DFT results

AgCrGeS3 [Cmcm]; r2SCAN; mean Bader basin volume V_Bader of Ag: 21.5 Å³; mean Bader basin volume V_Bader of Cr: 9.7 Å³; mean Bader basin volume V_Bader of Ge: 16.3 Å³; mean Bader basin volume V_Bader of S: 23.2 Å³
La2FeRu3 [R-3m]; r2SCAN; mean Bader basin volume V_Bader of La: 19.6 Å³; mean Bader basin volume V_Bader of Fe: 13.8 Å³; mean Bader basin volume V_Bader of Ru: 19.6 Å³
CuFeTeO6 [P42nm]; r²SCAN+U; mean Bader basin volume V_Bader of Cu: 7.8 Å³; mean Bader basin volume V_Bader of Fe: 7.3 Å³; mean Bader basin volume V_Bader of Te: 8.6 Å³; mean Bader basin volume V_Bader of O: 11.8 Å³
Ni3Al9Si [P63/mmc]; r2SCAN; mean Bader basin volume V_Bader of Ni: 20.9 Å³; mean Bader basin volume V_Bader of Al: 11.2 Å³; mean Bader basin volume V_Bader of Si: 15.9 Å³